{"formula": "single W adatom on Cu(110) with both in-plane lattice constants reduced by 1.5%", "xc": "r2SCAN+rVV10", "remark": "this method missed its lab check on metal adatoms; the adatom is metastable, as it's lower once it enters or rearranges the surface; the adatom is partly embedded, or the surface buckles under it", "adsorption energy from the free atom (negative if bound) [eV]": -4.214}
{"formula": "a single Pd adatom on Rh(100)", "xc": "r2SCAN+rVV10", "remark": "this method missed its lab check on metal adatoms; the program warned about an electronic state", "adsorption energy from the free atom (negative if bound) [eV]": -4.269}
{"formula": "single Nb atom adsorbed on Ru(10-10)", "xc": "RPBE", "remark": "the same calculation in r2SCAN+rVV10 missed its lab check on metal adatoms; the program warned about an electronic state; the slab's magnetism may be an artefact", "adsorption energy from the free atom (negative if bound) [eV]": -6.603}
{"formula": "single Ti atom adsorbed on the Ta(110) surface at a biaxial tensile strain of 1.5%", "xc": "r2SCAN+rVV10", "remark": "this method missed its lab check on metal adatoms; functionals disagree on its spin", "adsorption energy from the free atom (negative if bound) [eV]": -4.626}
{"formula": "lone Na adatom on an octahedrally coordinated (1T) ZrS2 monolayer", "xc": "rev-vdW-DF2", "remark": "the same calculation in r2SCAN+rVV10 missed its lab check on metal adatoms", "adsorption energy from the free atom (negative if bound) [eV]": -2.500}
{"formula": "a single Al adatom on Al(111) with Mg in a quarter of its top layer", "xc": "PBEsol", "remark": "the same calculation in r2SCAN+rVV10 missed its lab check on metal adatoms; the added element's arrangement is assumed", "adsorption energy from the free atom (negative if bound) [eV]": -3.183}
{"formula": "lone Mn adatom on an octahedrally coordinated (1T) SnS2 monolayer", "xc": "rev-vdW-DF2", "remark": "the same calculation in r2SCAN+rVV10 missed its lab check on metal adatoms; a closer site of lower spin may have been missed", "adsorption energy from the free atom (negative if bound) [eV]": -3.537}